Simulation summary

Task: estimate the RPBE result for a lone Mo adatom on the Mg-alloyed Al(111) surface, with Mg in 25% of top-layer sites (remark: not checked against measurements; the adatom is metastable, as it's lower once it enters or rearranges the surface; functionals disagree on its spin; the added element's arrangement is assumed).
Answer: Ed (hopping, easiest direction) 0.659 eV and activation barrier for atomic exchange between the adatom and the surface layer 0.365 eV

Task: estimate the r2SCAN+rVV10//rev-vdW-DF2 result for solid Co(tBu-amd)2 (molecular crystal, space group Aea2, 2 formula units per primitive cell) (remark: the same calculation in rev-vdW-DF2 missed its lab check on differences between like compounds; melting and decomposition are ignored; a very soft mode may overstate the entropy and pressure).
Answer: decimal logarithm of the saturated vapour pressure in Pa at 50 °C -1.2, decimal logarithm of the saturated vapour pressure in Pa at 100 °C 1.6 and decimal logarithm of the saturated vapour pressure in Pa at 150 °C 3.7

Task: estimate the r2SCAN+rVV10 result for α-In₂Se₃-type monolayer Ga₂S₂Se (S-Ga-S-Ga-Se, bottom to top) (polar form: fourfold metal down, structure: reversed, fourfold metal up, lattice of the polar form) (remark: not checked against measurements).
Answer: min. Ga-S bond length (Ga CN 6) 2.38 Å, largest Ga-S separation within the 6-atom coordination shell of Ga 2.61 Å, Ga-S distance for Ga with 4 neighbors 2.19 Å and Ga-Se distance for Ga with 4 neighbors 2.42 Å

Task: estimate the optB88-vdW//rev-vdW-DF2 result for the reaction Mo(C6H6)2* → Mo(cyclo[CCHCHCHCHCH])(C6H6)* + H* on Si-terminated Mo5Si3(110) (remark: this method puts whole depositions too far uphill).
Answer: ΔE_rxn (species adsorbed separately) -1.93 eV

Q: What does HSE06 ΔSCF on r2SCAN+rVV10 geometries give for an O atom (in C4H10AlO4; bonded to C and O; accepting an H bond from O) of the adsorbed product of the step O-AlMe(OiPr)* + O3 → O-Al(OiPr)(OOOMe)* (earlier: AlMe2(OiPr) monomer binds at O-H and loses Me as CH4) on hydroxylated α-Al2O3(0001), with 15.3 bridging OH per nm² (coverage 0.73 per nm²) (remark: its lab check passed, but had no case like this; the product may have lower forms; less sure, as electrons probably drifted into a level that the hole pulls down)?
A: The BE(O 1s) relative to E_vac of the surface prior to adsorption (single-line experimental calibration) is 537.77 eV and the O 1s binding energy shift relative to the substrate peak is 3.61 eV.

Task: estimate the RPBE//rev-vdW-DF2 result for the reaction Mo(CH3)Cl3* + H* → MoCl3* + CH4* on Mo(111) (remark: this method puts whole depositions too far uphill).
Answer: ΔE_rxn (species adsorbed separately) -0.88 eV

Q: What does HSE06 give for Ag on Li's site in ferroelectric LiNbO3 (R3c)?
A: The nearest-neighbour Ag–O distance, charge state +1 is 2.11 Å, the Ag displacement from the ideal lattice site, charge state +1 is 0.04 Å, the nearest-neighbour Ag–O distance, charge state 0 is 2.20 Å and the Ag displacement from the ideal lattice site, charge state 0 is 0.46 Å.

Task: estimate the ωB97M-V/SMD//B3LYP-D4 result for the second transition state in the aqueous cleavage of the Sc-O bond of Sc(OH)2(H2O)-OSi(OH)3 (a cluster model of a silicate of Sc) by HCl (3 further explicit waters, etchant at 1 mol/L, its parts already together, a path on which the metal first binds the new group; at this point: 2 H transfers).
Answer: WBI of the Sc–O bond to the leaving group 0.30, q_IAO(central Sc) 1.28 e and charge of the departing O atom in the intrinsic atomic orbital basis -0.90 e

Q: What does r2SCAN+rVV10//rev-vdW-DF2 give for the elementary step CCCHO* + O* → CCCO* + OH* on Rh(100) (remark: the same calculation in rev-vdW-DF2 missed its lab check)?
A: The ΔE‡ from the separately adsorbed reactants is 1.69 eV.

Q: What does RPBE//rev-vdW-DF2 give for the reaction Zr(CH3C(CH2)CH3)Cp2Cl* → ZrCp2Cl* + CH3C(CH2)CH3* on Al-terminated D023-ZrAl3(110) (remark: no saddle was found on the path)?
A: The proposed-path barrier height above the adsorbed initial state is 0.57 eV.

Q: What does r2SCAN+rVV10//rev-vdW-DF2 give for atomic O adsorbed on Ir(111) precovered with 1.9 hfac per nm² (1.61 nm² cell, hfac: hexafluoroacetylacetonate) (remark: the same calculation in rev-vdW-DF2 missed its lab check on clean surfaces; the clean surface's cell may differ in width)?
A: The adsorption energy penalty vs. the clean surface (positive = weaker binding) is 0.14 eV.

Task: estimate the result of a mean-field microkinetic model on optB88-vdW//rev-vdW-DF2 (worse than guessing on published processes) for the thermal ALD cycle Co(CO)₃(NO) → purge → SiCl₄ → purge → H₂ → purge for CoSi₂ on the Co/Si-terminated (110) surface of CoSi₂ (doses: 10 Pa for 2 s then 100 Pa for 10 s then 100 Pa for 10 s, with 5 s purges) (remark: this model missed its lab check; the model has no sink for the precursor's carbon, so any that stays limits growth; saturation is unsure, as dense layers rebuild the surface; no growth of CoSi2, with solid Si3N4 favoured; that may be false, as this functional puts deposition too far uphill; not yet steady).
Answer: net growth per cycle of cobalt at a deposition temperature of 200 °C 0.020 atoms/nm², net growth per cycle of silicon at a deposition temperature of 200 °C 0.046 atoms/nm², net growth per cycle of cobalt at a deposition temperature of 400 °C 0.028 atoms/nm² and net growth per cycle of silicon at a deposition temperature of 400 °C 0.016 atoms/nm²

Task: estimate the PW6B95-D3(BJ)//ωB97X-D3(BJ) result for an intermediate of the gas-phase protolysis SiH(N(CH3)2)3 + HBr → SiHBr(N(CH3)2)2 + HN(CH3)2 (total spin 0, its only reacting bonds being the reactant-side Si-N and the product-side H-N) (remark: not checked against measurements).
Answer: relative enthalpy at 298 K (vs. separated reactants) -55.1 kJ mol⁻¹

Q: What does rev-vdW-DF2 give for the reaction Si2Cl6* → 2 SiCl3* on Ni/Si-terminated NiSi(111) precovered with 1.9 (Cp) per nm² (1.54 nm² cell) (remark: the barrier may be too low, as DFT didn't follow the whole path; DFT didn't follow the whole path)?
A: The breaking Si–Si bond length in the transition state is 3.21 Å, the rigid-slab imaginary frequency at the first-order saddle point, given as a positive number is 102 1/cm and the net Bader charge of the adsorbate at the transition state is -1.00 e.

Q: What does r²SCAN give for an In atom (bonded to 6 O; 3.99 Å from the defect) at an O vacancy (charge 0; the missing O was bonded to 1 In and 3 Zn; nearest metals Zn at 1.9 Å, In at 2.2 Å, Zn at 2.3 Å, Zn at 2.3 Å and In at 3.3 Å) in amorphous In-Zn-O with In:Zn = 2:1 (remark: not checked against measurements; a learned potential made the glass; includes a lasting rearrangement of the glass; with the core hole its sign may differ)?
A: The initial-state ΔBE(In 1s) vs. the In mean in the defect-free film is 0.07 eV and the initial-state In 1s core-level binding energy shift relative to the same atom in the defect-free structure is 0.06 eV.

Task: estimate the r²SCAN result for an O atom (bonded to 2 In and 1 Zn; 3.70 Å from the defect) at an O vacancy holding one H (charge +1; as H on metal; the missing O was bonded to 3 In and 1 Zn; nearest metals In at 2.1 Å, In at 2.2 Å, In at 2.6 Å, Zn at 3.3 Å and In at 3.4 Å) in amorphous In-Zn-O with In:Zn = 5:1 (remark: such values missed their lab check; a learned potential made the glass).
Answer: ¹⁷O NMR quadrupolar coupling parameter C_Q 3.90 MHz and electric field gradient asymmetry parameter 0.42